Relaxed structures from a DFT study of Au on Si's site in SiGe (F-43m); an ordered alloy

They can include metastable forms, forms that only their symmetry keeps from distorting, and reference structures, such as a clean host or a free molecule. Many lattices were held, and may come from another functional. Learned potentials proposed many of the starting structures, and made any amorphous part.

A supercell with the defect (1 Au, 108 Ge and 107 Si atoms, charge -1), relaxed in r2SCAN:
216
Lattice="-0.0001 0 -16.6403 16.6402 0 0.0001 0 -16.6402 0" pbc="T T T"
Ge 11.089 -5.554 -16.638
Ge 8.321 -2.777 -16.638
Ge 13.85 -2.769 -16.624
Ge 2.858 -2.711 -16.556
Ge 16.515 -0.107 -16.58
Ge 5.546 -0.01 -16.636
Si 1.349 -15.331 -15.284
Si 6.933 -15.254 -15.26
Si 4.137 -12.519 -15.277
Si 9.706 -12.472 -15.255
Si 15.255 -12.493 -15.259
Si 1.386 -9.707 -15.262
Si 6.921 -9.716 -15.258
Si 12.49 -9.701 -15.258
Si 4.159 -6.923 -15.255
Si 9.704 -6.944 -15.254
Si 15.273 -6.9 -15.271
Si 12.469 -4.167 -15.252
Si 9.705 -1.387 -15.253
Si 12.474 -15.25 -15.25
Si 6.939 -4.165 -15.247
Si 1.432 -4.119 -15.247
Si 4.237 -1.4 -15.176
Si 15.164 -1.392 -15.161
Ge 0.004 -13.893 -13.882
Ge 5.542 -13.871 -13.871
Ge 11.09 -13.862 -13.869
Ge 2.77 -11.108 -13.883
Ge 8.316 -11.092 -13.868
Ge 13.872 -11.097 -13.872
Ge 0.003 -8.311 -13.877
Ge 5.541 -8.321 -13.872
Ge 11.097 -8.323 -13.868
Ge 8.323 -5.554 -13.867
Ge 2.768 -5.546 -13.858
Ge 13.87 -5.545 -13.868
Ge 11.088 -2.776 -13.863
Ge 16.638 -2.776 -13.861
Ge 2.778 -0.01 -13.867
Ge 8.32 0.001 -13.865
Ge 13.807 -16.634 -13.805
Ge 5.603 -2.781 -13.81
Si 4.154 -15.254 -12.481
Si 15.246 -15.252 -12.474
Si 9.705 -15.25 -12.482
Si 1.382 -12.488 -12.49
Si 6.928 -12.481 -12.485
Si 12.481 -12.477 -12.484
Si 4.155 -9.716 -12.492
Si 9.706 -9.707 -12.481
Si 15.256 -9.7 -12.492
Si 1.392 -6.94 -12.476
Si 6.931 -6.939 -12.483
Si 12.484 -6.934 -12.482
Si 4.166 -4.165 -12.474
Si 9.705 -4.165 -12.479
Si 15.257 -4.163 -12.475
Si 1.385 -1.388 -12.477
Si 6.966 -1.387 -12.448
Si 12.444 -1.392 -12.446
Ge 0 -16.638 -11.091
Ge 11.077 -16.637 -11.079
Ge 2.773 -13.862 -11.094
Ge 8.317 -13.864 -11.096
Ge 13.867 -13.859 -11.091
Ge -0.001 -11.089 -11.101
Ge 5.545 -11.092 -11.098
Ge 11.094 -11.093 -11.094
Ge 2.773 -8.331 -11.096
Ge 8.32 -8.321 -11.093
Ge 13.869 -8.323 -11.096
Ge 0 -5.555 -11.091
Ge 5.547 -5.554 -11.091
Ge 11.097 -5.549 -11.094
Ge 2.775 -2.777 -11.092
Ge 8.335 -2.778 -11.078
Ge 13.866 -2.776 -11.09
Ge 5.548 0.001 -11.094
Si 1.386 -15.248 -9.708
Si 6.931 -15.25 -9.709
Si 12.478 -15.248 -9.71
Si 4.158 -12.472 -9.707
Si 9.705 -12.479 -9.708
Si 15.252 -12.468 -9.71
Si 1.389 -9.707 -9.706
Si 6.932 -9.707 -9.707
Si 12.481 -9.705 -9.707
Si 4.16 -6.945 -9.71
Si 9.707 -6.933 -9.706
Si 15.255 -6.94 -9.704
Si 1.387 -4.164 -9.708
Si 6.935 -4.165 -9.708
Si 12.481 -4.162 -9.704
Si 4.161 -1.387 -9.709
Si 9.708 -1.388 -9.705
Si 15.252 -1.385 -9.707
Ge 2.774 -16.638 -8.324
Ge 8.334 -16.637 -8.336
Ge 13.864 -16.636 -8.325
Ge -0.001 -13.856 -8.326
Ge 5.545 -13.862 -8.324
Ge 11.095 -13.863 -8.318
Ge 2.772 -11.087 -8.318
Ge 8.32 -11.093 -8.319
Ge 13.869 -11.087 -8.316
Ge 0.001 -8.321 -8.312
Ge 5.546 -8.324 -8.316
Ge 11.095 -8.318 -8.318
Ge 2.775 -5.555 -8.325
Ge 13.869 -5.551 -8.32
Ge 8.32 -5.549 -8.316
Ge 0.001 -2.774 -8.324
Ge 5.55 -2.776 -8.326
Ge 11.085 -2.775 -8.328
Si 6.968 -1.392 -6.969
Si 12.452 -1.378 -6.961
Si 4.164 -15.25 -6.939
Si 9.704 -15.248 -6.936
Si 15.251 -15.242 -6.948
Si 1.39 -12.475 -6.937
Si 6.93 -12.477 -6.933
Si 12.482 -12.476 -6.931
Si 4.156 -9.702 -6.924
Si 9.707 -9.705 -6.932
Si 15.258 -9.708 -6.92
Si 1.387 -6.923 -6.923
Si 6.931 -6.934 -6.93
Si 12.484 -6.934 -6.93
Si 4.161 -4.167 -6.945
Si 9.709 -4.162 -6.932
Si 15.252 -4.156 -6.935
Si 1.387 -1.384 -6.941
Ge 5.608 -16.634 -5.607
Ge 16.635 -16.628 -5.568
Ge 2.766 -13.869 -5.553
Ge 2.79 -2.769 -5.564
Ge 13.817 -2.773 -5.596
Ge 11.088 -16.636 -5.55
Ge 8.322 -13.859 -5.546
Ge 13.869 -13.865 -5.544
Ge 0.002 -11.103 -5.535
Ge 5.541 -11.097 -5.541
Ge 11.098 -11.087 -5.544
Ge 2.773 -8.309 -5.532
Ge 8.317 -8.323 -5.544
Ge 13.875 -8.311 -5.538
Ge 11.094 -5.551 -5.544
Ge 0.01 -5.517 -5.53
Ge 5.546 -5.544 -5.543
Ge 8.324 -2.776 -5.548
Si 1.418 -15.294 -4.168
Si 6.939 -15.252 -4.167
Si 12.466 -15.242 -4.163
Si 4.154 -12.493 -4.158
Si 9.703 -12.468 -4.161
Si 1.387 -9.706 -4.153
Si 6.921 -9.7 -4.157
Si 12.493 -9.707 -4.155
Si 9.71 -6.94 -4.158
Si 15.263 -6.913 -4.15
Si 6.939 -4.163 -4.157
Si 12.478 -4.156 -4.162
Si 4.253 -1.392 -4.249
Si 9.706 -1.385 -4.162
Si 15.17 -1.35 -4.244
Si 15.272 -12.511 -4.141
Si 4.142 -6.9 -4.141
Si 1.376 -4.081 -4.133
Ge 16.556 -2.638 -2.858
Ge 2.833 -0.108 -2.898
Ge 8.322 -16.638 -2.773
Ge 13.845 -16.627 -2.779
Ge 0.014 -13.93 -2.759
Ge 5.531 -13.894 -2.769
Ge 11.087 -13.856 -2.774
Ge 2.769 -11.104 -2.769
Ge 8.312 -11.09 -2.774
Ge 13.879 -11.102 -2.771
Ge 0.007 -8.311 -2.767
Ge 5.536 -8.31 -2.77
Ge 11.102 -8.321 -2.772
Ge 8.322 -5.555 -2.773
Ge 13.884 -5.517 -2.763
Ge 5.553 -2.776 -2.776
Ge 11.089 -2.774 -2.772
Ge 2.767 -5.485 -2.748
Si 4.129 -15.332 -1.424
Si 15.245 -15.294 -1.355
Si 9.705 -15.248 -1.387
Si 1.384 -12.508 -1.39
Si 6.923 -12.488 -1.391
Si 12.476 -12.475 -1.383
Si 4.152 -9.707 -1.387
Si 9.707 -9.707 -1.384
Si 15.261 -9.706 -1.387
Si 1.388 -6.905 -1.385
Si 6.937 -6.94 -1.381
Si 12.491 -6.922 -1.386
Si 9.705 -4.164 -1.386
Si 15.281 -4.081 -1.397
Au 1.411 -1.376 -1.361
Si 6.937 -1.388 -1.388
Si 12.473 -1.384 -1.387
Si 4.167 -4.119 -1.342
Ge 11.09 -16.638 0.001
Ge 2.751 -13.937 -0.022
Ge 8.32 -13.862 0
Ge 13.86 -13.869 -0.007
Ge 0.004 -11.104 -0.004
Ge 5.531 -11.108 -0.003
Ge 11.095 -11.087 -0.001
Ge 2.771 -8.31 -0.003
Ge 8.317 -8.331 -0.001
Ge 13.881 -8.309 0
Ge 0.026 -5.485 -0.006
Ge 5.555 -5.547 -0.005
